DFT results

When AgAl₂CuS₄ in I4̄2m is calculated with SOGGA, the m_e* is 0.21 m_e.